{"compound": "NiAs-type AlP", "space_group": "P63/mmc", "system": "(10-10) surface, 15.5 Å film", "method": "DFT (LDA)", "theoretical bandgap [eV]": 0.0, "lab value": "bulk AlP (zincblende, F-43m): band gap 2.45 eV (298 K, indirect)"}
{"compound": "rhombohedral Mo2SSe2Te", "space_group": "R3m", "system": "Mo_{Te} (q = 0), 24-atom cell", "method": "DFT-r2SCAN", "total spin magnetic moment of the cell [μ_B]": 2, "maximum site-projected spin moment [μ_B]": 1.660}
{"compound": "rhombohedral RaWF6", "space_group": "R-3m", "system": "(11-20) slab, 7.6 Å film", "method": "r2SCAN+SOC", "E_vac − E_CBM [eV]": 3.5}
{"compound": "trigonal Mg3RhPt2", "space_group": "P-3m1", "system": "Zn_{Mg} (next to 4 Pt and 4 Rh), 1 in 24", "method": "PET-OMat-S (machine-learned potential)", "substitution energy [eV]": 0.4}
{"compound": "cubic ZnInSn", "space_group": "F-43m", "system": "(110) slab, 9.3 Å film", "method": "MACE-MPA-0 (machine-learned potential)", "γ_surf [J/m^2]": 0.4}
{"compound": "trigonal ZnGeSe", "space_group": "P3m1", "method": "DFT-PBEsol", "unit-cell parameter a [angstrom]": 3.668, "cell length c [angstrom]": 4.888, "theoretical density [g/cc]": 6.326, "average nearest-neighbor distance ⟨d_NN⟩ [angstrom]": 2.625, "mean interatomic distance between selenium and its 6 nearest neighbouring atoms [angstrom]": 2.678}
{"compound": "tetragonal LaIr2B2C", "space_group": "I4/mmm", "system": "(100) slab, 7.7 Å film", "method": "DFT-PBEsol", "WF [eV]": 4.3}
{"compound": "Sr2CaAu", "space_group": "Pnma", "system": "(010) surface, 15.5 Å film", "method": "r2SCAN+SOC", "remark": "doubtful: it includes the strain energy of another functional's geometry", "γ_surf [J/m^2]": 0.5}
{"compound": "trigonal SrMn2F6", "space_group": "P-31m", "system": "(10-11) slab, 3.5 Å film", "method": "PET-OMat-S (machine-learned potential)", "γ_surf [J/m^2]": 0.4}
{"compound": "Ca2ZrO4", "space_group": "Pbam", "system": "(100) surface, 8.5 Å film", "method": "DFT-r2SCAN", "ionization potential (IP) [eV]": 5.8}
{"compound": "Ni5Cu", "space_group": "P-6m2", "system": "(11-20) surface, 6.1 Å film", "method": "DFT-r2SCAN", "γ_surf [J/m^2]": 2.3}
{"compound": "cubic CrMn2Si", "space_group": "Fm-3m", "system": "(110) slab, 9.8 Å film", "method": "DFT-PBEsol", "remark": "doubtful", "WF [eV]": 4.9}